DFT results

Calculations on the reaction HfCl4 → HfCl3* + Cl* at a full inhibitor layer of N,N-dimethylaniline (bound by PhNMe2 → C8H10N* + ½ H2; 2.0 per nm²) on clean (110) surface of tungsten (1.48 nm² periodic slab model) with rev-vdW-DF2//r2SCAN+rVV10 (remark: not checked against measurements) yield a transition-state energy relative to the separated reactants of -0.68 eV, an ETS − EIS, with the adsorbed state as initial state (IS) of 0.17 eV, a change in transition-state energy on inhibition, inhibited minus uninhibited, most favourable site on each surface of 1.93 eV and a reaction energy with the products still adsorbed, referenced to the separated reactants of -0.74 eV.

Calculations on the reaction SnH4(g) → SnH3* + H* (dissociative adsorption; SnH3 goes to the Ge atom and H to the Si atom) at the two atoms of one dimer (bare Si and bare Ge) on Si(001)-(2×1) with all other surface sites capped by H (2.36 nm² simulation cell) with ωB97M-V//r2SCAN+rVV10 (remark: not checked against measurements) yield an adsorption energy before reaction, E(adsorbed) − E(separated) of -0.72 eV and a reaction energy from separated reactants to product of -2.62 eV.

With PBEsol ΔSCF on HSE06 geometries, we obtain for a Si atom (bonded to 4 Si at 2.39 to 2.56 Å; 1.4 Å from the defect's centre; 1.0 Å into the Si from the interface) at an O vacancy (charge 0; 0.2 Å into the amorphous SiO2 from the interface) in a stack of SiO2 on (001) silicon (model 2) (remark: atoms' shifts narrowly missed their lab check; one small model of the interface; the frozen core made Si's shifts 12% too large in test molecules) a silicon 2p core-electron binding energy relative to its average inside the Si with the defect absent of 0.45 eV, an initial-state Si 2p CLS vs. the mean line of the defect-free Si interior of 0.45 eV and a total minus initial-state Si 2p binding energy shift, both relative to the interior average of the defect-free Si of 0.00 eV.

Calculations on the conversion of Si3H8* + F* to SiH3SiH2SiH2* + HF* on the Si-terminated (011) slab of RhSi in the MnP structure (unit cell with b < a < c) with harmonic transition-state theory on RPBE//rev-vdW-DF2 (remark: only an estimate, as no saddle converged) yield a log10 of the forward rate coefficient in s⁻¹ per surface site at 200 °C, for unit coverages of the reactants of -2.2, a log10 of the forward rate coefficient in s⁻¹ per surface site at 300 °C, for unit coverages of the reactants of 0.6, a log10 of the forward rate coefficient in s⁻¹ per surface site at 400 °C, for unit coverages of the reactants of 2.6 and a log10 of the reverse rate coefficient in s⁻¹ per surface site at 300 °C, for unit coverages of the reacting species of 3.8.